KSn2Br5 (space group I4/mcm); r2SCAN+rVV10 with independent particles and HSE06's gap; ε∞ (IPA): 5.02; V-number: 11.4; variation of the optical absorption onset with polarisation: 0.39 eV; theoretical maximum solar cell efficiency for a film 500 nm thick: 2.4 %; linear absorption coefficient at a wavelength of 589 nm: 0.00 per μm
LiBeCl3 (space group C2/m), gap: HSE06, wavelength: 589, thickness: 500; r2SCAN+rVV10 with independent particles and HSE06's gap; ε∞ (IPA): 2.90
SnNbCl7 (space group Cm, no. 8); r2SCAN+rVV10 with independent particles and HSE06's gap; ε∞ (IPA): 4.99; variation of the optical absorption onset with polarisation: 0.44 eV; theoretical maximum solar cell efficiency for a film 500 nm thick: 19.6 %; linear absorption coefficient at a wavelength of 589 nm: 0.00 per μm
Mg2P2Se6 (space group R-3, no. 148); an independent-particle absorption spectrum (r2SCAN+rVV10, shifted to HSE06's gap); ε∞ (IPA): 6.36; Δn(ω→0) in the IPA: 0.343; n(0) (IPA): 2.52; V-number: 12.4; variation of the optical absorption onset with polarisation: 0.18 eV; computed blueshift of the optical absorption onset from the electronic band gap: 0.42 eV
HgWO4 (space group C2/c, no. 15); r2SCAN with independent particles and HSE06's gap; ε∞ (IPA): 4.72; V-number: 25.2; variation of the optical absorption onset with polarisation: 0.16 eV; linear absorption coefficient at a wavelength of 589 nm: 0.00 per μm
NaTiO(PO4) (space group Cc); an independent-particle absorption spectrum (r2SCAN+rVV10, shifted to HSE06's gap); ε∞ (IPA): 3.58; Δn(ω→0) in the IPA: 0.246; n(0) (IPA): 1.89; V-number: 25.6; variation of the optical absorption onset with polarisation: 0.06 eV; computed blueshift of the optical absorption onset from the electronic band gap: 0.03 eV
BaCuSbTe3 (space group Pmn21, no. 31); an independent-particle absorption spectrum (r2SCAN, shifted to HSE06's gap); ε∞ (IPA): 8.61; Δn(ω→0) in the IPA: 0.033; n(0) (IPA): 2.93; variation of the optical absorption onset with polarisation: 0.03 eV; computed blueshift of the optical absorption onset from the electronic band gap: 0.48 eV
NaCuO (space group Cmcm, no. 63); an independent-particle absorption spectrum (r2SCAN, shifted to HSE06's gap); ε∞ (IPA): 3.77; Δn(ω→0) in the IPA: 0.484; n(0) (IPA): 1.94; computed blueshift of the optical absorption onset from the electronic band gap: 0.19 eV
LiMoSbO6 (space group Pbcn, no. 60); r2SCAN with independent particles and HSE06's gap; ε∞ (IPA): 5.18; V-number: 11.4; variation of the optical absorption onset with polarisation: 0.04 eV; theoretical maximum solar cell efficiency for a film 500 nm thick: 2.8 %; linear absorption coefficient at a wavelength of 589 nm: 0.00 per μm
defect chalcopyrite CdGa2Se4 (space group I-4, no. 82); r2SCAN+rVV10 with independent particles and r2SCAN+rVV10's gap; ε∞ (IPA): 7.10; variation of the optical absorption onset with polarisation: 0.11 eV; vs measured: electronic permittivity 6.7 (in the basal plane)
In3PO4 (space group P63, no. 173); r2SCAN+rVV10 with independent particles and HSE06's gap; ε∞ (IPA): 7.69; variation of the optical absorption onset with polarisation: 0.01 eV; theoretical maximum solar cell efficiency for a film 500 nm thick: 8.8 %; linear absorption coefficient at a wavelength of 589 nm: 17.97 per μm
La2TiO3S2 (space group Cm, no. 8); r2SCAN with independent particles and G0W0's gap; ε∞ (IPA): 4.97
GaTeCl (space group Pnnm, no. 58); an independent-particle absorption spectrum (r2SCAN+D4, shifted to HSE06's gap); ε∞ (IPA): 5.77; Δn(ω→0) in the IPA: 0.268; n(0) (IPA): 2.40; V-number: 10.1; computed blueshift of the optical absorption onset from the electronic band gap: 0.13 eV
CsF3 (space group Pa-3, no. 205); r2SCAN with independent particles and HSE06's gap; ε∞ (IPA): 2.59; V-number: 15.0; variation of the optical absorption onset with polarisation: 0.00 eV; linear absorption coefficient at a wavelength of 589 nm: 0.00 per μm
CsScTe2 (space group P63/mmc), gap: own, wavelength: 589, thickness: 500; r2SCAN+rVV10 with independent particles and r2SCAN+rVV10's gap; ε∞ (IPA): 7.72
KNb2ReSe6 (space group P-6, no. 174); r2SCAN+rVV10 with independent particles and r2SCAN+rVV10's gap; ε∞ (IPA): 10.22; variation of the optical absorption onset with polarisation: 1.16 eV
Rb3Ga5Al4 (space group I-4m2, no. 119); r2SCAN with independent particles and r2SCAN's gap; ε∞ (IPA): 22.02; variation of the optical absorption onset with polarisation: 0.02 eV
TiSnOF4 (space group P4, no. 75); r2SCAN with independent particles and HSE06's gap; ε∞ (IPA): 3.12; V-number: 29.1; variation of the optical absorption onset with polarisation: 0.03 eV; theoretical maximum solar cell efficiency for a film 500 nm thick: 0.0 %; linear absorption coefficient at a wavelength of 589 nm: 0.00 per μm
NbI5Cl6 (space group P-1, no. 2); r2SCAN+rVV10 with independent particles and HSE06's gap; ε∞ (IPA): 6.11; variation of the optical absorption onset with polarisation: 0.18 eV; theoretical maximum solar cell efficiency for a film 500 nm thick: 20.6 %; linear absorption coefficient at a wavelength of 589 nm: 5.05 per μm
CsBeAs (space group Imma), gap: HSE06, wavelength: 589, thickness: 500; r2SCAN with independent particles and HSE06's gap; ε∞ (IPA): 5.68
CsSbS2 (space group C2/c), gap: HSE06, wavelength: 589, thickness: 500; r2SCAN+rVV10 with independent particles and HSE06's gap; ε∞ (IPA): 5.01
Na3AuTe2 (space group R-3c), gap: own, wavelength: 589, thickness: 500; r2SCAN+rVV10 with independent particles and r2SCAN+rVV10's gap; ε∞ (IPA): 5.80
GeSbTe2Cl (space group R3m, no. 160); r2SCAN+rVV10 with independent particles and HSE06's gap; ε∞ (IPA): 18.97; variation of the optical absorption onset with polarisation: 0.01 eV; linear absorption coefficient at a wavelength of 589 nm: 39.13 per μm
GaSbO4 (space group P21212, no. 18), gap: HSE06, wavelength: 532, thickness: 500; r2SCAN with independent particles and HSE06's gap; ε∞ (IPA): 3.83